At the r2SCAN meta-GGA level, Ag3GeF6 (Pnnm) shows a visible transmittance T_vis at a film thickness of 10 nm of 91 %, a width of the hyperbolic region of 0.33 eV and an average interband dielectric loss factor ε″ over the 800–2500 nm band of 0.02. According to r2SCAN meta-GGA, LaAgZnIn (F-43m) has a density of electronic states at ε_F of 0.40 per eV per atom. At the r2SCAN meta-GGA level, Ni2GaAl4 (R-3m) shows a formation energy per atom of -0.36 eV per atom. According to r2SCAN meta-GGA, Zr4Ir3Pd (Pm) has a shortest Zr–Ir distance of 2.63 Å and a shortest Zr–Pd distance of 2.73 Å. At the r2SCAN meta-GGA level, Ti2W5 (R-3m) shows an intensity reflection coefficient at 450 nm of 52 %, an intensity reflection coefficient at 550 nm of 56 %, an intensity reflection coefficient at 633 nm of 58 % and an intensity reflection coefficient at 650 nm of 59 %. At the r2SCAN meta-GGA level, Pb3Zr2TiO9 (Cm) shows a C46 of 12.9 GPa. At the r2SCAN+rVV10 level, C10H15NO2 (P-1) shows a N 2p orbital occupancy per atom of 2.2 and a N 2p-band center vs. VBM (occupied states) of -7.56 eV. At the r2SCAN meta-GGA level, La5Ir2Sn2 (Cmce) shows a formation energy per atom of -0.76 eV per atom. At the r2SCAN+U level, K2CuPdF6 (I4/mmm) shows an E_hull of 12 meV/atom and a density ρ of 4.19 g/cm³. According to r2SCAN+rVV10, CuAu-I-type Ga2SbAs has a K_0 of 64 GPa. At the r2SCAN meta-GGA level, BaYAu (P4/nmm) shows a shortest Y–Au distance of 2.93 Å and a shortest Ba–Au distance of 3.32 Å. At the r2SCAN meta-GGA level, Zr2Co2Au (P4/mbm) shows a Zr 4d contribution to N(E_F) in states per eV per Zr atom of 0.78, a Co 3d contribution to N(E_F) in states per eV per Co atom of 0.39 and an Au 5d contribution to N(E_F) in states per eV per Au atom of 0.077. At the r2SCAN meta-GGA level, Y3Zn4Ga2 (C2/m) shows a G of 54.7 GPa, an elastic modulus (E) of 133 GPa, a lateral contraction ratio ν of 0.22, a density ρ of 6.14 g/cm³, an incompressibility K of 75.3 GPa and a universal anisotropic index of 0.63. According to r2SCAN+rVV10, Cs11Tl6Cl29 (C2/m) has a Cl 3p-band center vs. VBM (occupied states) of -1.05 eV. At the r2SCAN meta-GGA level, Mg3In5Ga3 (P-62m) shows a ħω_p (intraband, unscreened) of 6.86 eV, a minimum unscreened plasma energy over polarizations of 6.31 eV, a ħω of the lowest plasmon of 11.92 eV, a LSPR quality factor −ε′/ε″ (λ = 633 nm) of 2.2, a solar absorptance of an opaque sample of 13 % and a visible transmittance T_vis at a film thickness of 10 nm of 18 %. According to r2SCAN+U, CaCoTeO5 (C2/c) has a Co 3d orbital occupancy per atom of 7.2, a Co 3d-band center vs. VBM (occupied states) of -2.55 eV, a Te 5s orbital occupancy per atom of 0.7, a Te 5s-band center vs. VBM (occupied states) of -10.45 eV, a Te 5p orbital occupancy per atom of 1.2 and a Te 5p-band center vs. VBM (occupied states) of -6.39 eV. According to r2SCAN+SOC, r-BS (R-3m) has a SOC-induced valence-band spin splitting of 0.00 meV, a coefficient α of the SOC-induced valence-band spin splitting of 0.00 eV Å, a spin splitting Δ_CB of 0.00 meV and a conduction-band spin-splitting constant α of 0.00 eV Å. At the r2SCAN+rVV10 level, CuIn4AlSe8 (P-42m) shows a K_0 of 38 GPa. According to r2SCAN+rVV10, Ca8P5 (Amm2) has a mean Ca Bader volume of 15.3 Å^3 and a mean P Bader volume of 41.1 Å^3. According to r2SCAN meta-GGA, the Mössbauer signal from 119Sn nuclei in Y4MgSn4 (Pnma) has an average isomer shift relative to CaSnO3 or SnO2 of 1.86 mm/s. According to r2SCAN meta-GGA, ScCrSi (Pnma) has a mean Sc Bader volume of 11.5 Å^3, a mean Cr Bader volume of 14.7 Å^3 and a mean Si Bader volume of 24.9 Å^3. At the r2SCAN meta-GGA level, MgPd3Au2 (Cmmm) shows a L* value of 81, an a* coordinate in CIELAB color space of 1, a b* (CIELAB color) of 5 and a CIELAB chroma of 5. According to r2SCAN meta-GGA, Sc2ZrIr9 (P4/mmm) has a mean Sc Bader volume of 8.7 Å^3, a mean Zr Bader volume of 10.8 Å^3 and a mean Ir Bader volume of 17.1 Å^3. According to r2SCAN meta-GGA, SrPdGa3 (I4mm) has an interband ε_2 at 3 eV of 5.4 and an interband ε_2 at 5 eV of 5.0. At the r2SCAN meta-GGA level, Co3RhPt4 (Pmma) shows a formation energy per atom of -0.10 eV per atom. At the r2SCAN+rVV10 level, C28H40B2N8Ni (P-1) shows an atomic volume of 8.2 Å^3/atom. According to r2SCAN meta-GGA, M-LiTa3O8 has a C46 of 8.8 GPa. According to r2SCAN meta-GGA, Sr3Al2ZrO8 (P-3m1) has a mean Bader effective charge Q_B of Sr of 1.62 e, a mean Bader effective charge Q_B of Al of 2.55 e, a mean Bader effective charge Q_B of Zr of 2.66 e and a mean Bader effective charge Q_B of O of -1.58 e. According to r2SCAN meta-GGA, Ta8Ir (I4/mmm) has a volume-normalised absorption cross-section of a small spherical particle in water over 400–700 nm of 14 μm²/μm³ and a volume-normalised absorption cross-section of a small spherical particle in water over 700–1350 nm of 4.2 μm²/μm³. At the r2SCAN meta-GGA level, Nd4GeO8 (Pnma) shows a mean Bader effective charge Q_B of Nd of 2.19 e, a mean Bader effective charge Q_B of Ge of 2.38 e and a mean Bader effective charge Q_B of O of -1.39 e. According to r2SCAN meta-GGA, CrCo2Ru (P4/mmm) has a mean Bader effective charge Q_B of Cr of 0.77 e, a mean Bader effective charge Q_B of Co of -0.10 e and a mean Bader effective charge Q_B of Ru of -0.58 e. According to r2SCAN+SOC, RaSrP6 (Cm) has a SOC-induced valence-band spin splitting of 7 meV, a spin splitting Δ_CB of 0.00 meV and a conduction-band spin-splitting constant α of 0.07 eV Å.